Calculated properties

With HSE06 on r²SCAN geometries, we obtain for interstitial Co at the perfect screw dislocation in Si in Fd-3m (Burgers vector 1/2⟨110⟩, line along ⟨110⟩, core structure: glide set, reconstructed with a double period, one defect per 15.4 Å of line) (remark: not checked against measurements) a most stable charge state at the dislocation core with the Fermi level at mid-gap of 1 e, a most stable charge state in the bulk with the Fermi level at mid-gap of 1 e, a core-site defect level (+1/0) above bulk Ev of 0.63 eV and a Fermi level above the bulk VBM at which the defect in the bulk changes between charge states +1 and 0 of 1.13 eV.
Calculations on an isolated Ir atom dissolved in compacted a-SiO2 (Fermi level at mid-gap) with r2SCAN meta-GGA (remark: not checked against measurements; the glass is a bond-switching model) yield a lowest-energy charge state of 0.00 e.
Calculations on Fe on Si's site at the Si core of the 90° Shockley partial in cubic SiC in F-43m (Burgers vector 1/6⟨112⟩, line along ⟨110⟩, glide plane (111), core structure: glide set, with the double-period reconstruction, one defect per 12.3 Å of line) with HSE06 on r²SCAN geometries (remark: not checked against measurements) yield a most stable charge state at the dislocation core with the Fermi level at mid-gap of 0.00 e, a most stable charge state in the bulk with the Fermi level at mid-gap of -1 e, a core-site defect level (+2/+1) above bulk Ev of 0.89 eV, a core-site defect level (+1/0) above bulk Ev of 0.90 eV, a core-site defect level (0/-1) above bulk Ev of 2.01 eV and a Fermi level above the bulk VBM at which the defect in the bulk changes between charge states +2 and +1 of 0.12 eV.
Calculations on an extra W atom in amorphous Si4O5N2 (Fermi level at mid-gap) with HSE06 on r²SCAN geometries (remark: not checked against measurements; a learned potential made the glass; no lower charge was tried) yield a lowest-energy charge state of 0.00 e.
With r²SCAN+rVV10 on r²SCAN geometries, we obtain for Mo_i in amorphous MgSiO3 (Fermi level at mid-gap) (remark: not checked against measurements; a learned potential made the glass; a higher charge may be more stable) a lowest-energy charge state of 3 e.
With r2SCAN meta-GGA, we obtain for an interstitial Ni atom in sp²-bonded a-BN (Fermi level at mid-gap) (remark: not checked against measurements; the glass is a bond-switching model) a lowest-energy charge state of 0.00 e.
Calculations on Ni_i in amorphous LaAlO3 (Fermi level at mid-gap) with HSE06 on r²SCAN geometries (remark: not checked against measurements; a learned potential made the glass) yield a lowest-energy charge state of 2 e.
With r2SCAN meta-GGA, we obtain for one excess Fe atom in hydrogenated a-SiCN at 39 at.% H (Fermi level at mid-gap) (remark: not checked against measurements; the glass is a bond-switching model) a lowest-energy charge state of 0.00 e.
Calculations on an extra Co atom in hydrogenated amorphous silicon carbonitride (SiCN:H) with 21% H (Fermi level at mid-gap) with DD-PBE0 on r²SCAN geometries (remark: not checked against measurements; the glass is a bond-switching model; the guest binds to a flaw of the glass in some cells) yield a lowest-energy charge state of 1 e.
Calculations on an extra silver atom in organosilicate glass (SiCOH) with one methyl group per three Si (Fermi level at mid-gap) with HSE06 on r²SCAN geometries (remark: not checked against measurements; the glass is a bond-switching model) yield a lowest-energy charge state of 1 e.
Calculations on Ag_i in amorphous LaAlO3 (Fermi level at mid-gap) with DD-PBE0 on r²SCAN geometries (remark: not checked against measurements; a learned potential made the glass) yield a lowest-energy charge state of 1 e.
Calculations on Na on Ga's site at the perfect basal screw dislocation in GaN in P63mc (Burgers vector 1/3⟨11-20⟩, line along ⟨11-20⟩, core structure: shuffle set, in the middle of a six-membered ring, one defect per 12.7 Å of line) with HSE06 on r²SCAN geometries (remark: not checked against measurements) yield a most stable charge state at the dislocation core with the Fermi level at mid-gap of -2 e, a most stable charge state in the bulk with the Fermi level at mid-gap of -2 e, a core-site defect level (0/-1) above bulk Ev of 1.04 eV, a core-site defect level (-1/-2) above bulk Ev of 1.55 eV, a Fermi level above the bulk VBM at which the defect in the bulk changes between charge states +1 and 0 of 0.53 eV and a Fermi level above the bulk VBM at which the defect in the bulk changes between charge states 0 and -1 of 0.88 eV.
Calculations on an additional Pt atom in organosilicate glass (SiCOH) with a 25% fraction of CH2 bridging groups (Fermi level at mid-gap) with r²SCAN+rVV10 on r²SCAN geometries (remark: not checked against measurements; the glass is a bond-switching model) yield a lowest-energy charge state of 0.00 e.
With PBEsol on r²SCAN geometries, we obtain for a single Be atom inserted into an organosilicate glass network (SiCOH) with a 2:3 ratio of methyl groups to Si atoms (Fermi level at mid-gap) (remark: not checked against measurements; the glass is a bond-switching model; no lower charge was tried) a lowest-energy charge state of 0.00 e.
Calculations on Ti_i in a-SiN:H ([H] = 20 at.%) (Fermi level at mid-gap) with r2SCAN meta-GGA (remark: not checked against measurements; the glass is a bond-switching model; no lower charge was tried) yield a lowest-energy charge state of 0.00 e.
Calculations on Ir_i in amorphous TiSi2O6 (Fermi level at mid-gap) with DD-PBE0 on r²SCAN geometries (remark: not checked against measurements; a learned potential made the glass) yield a lowest-energy charge state of 1 e.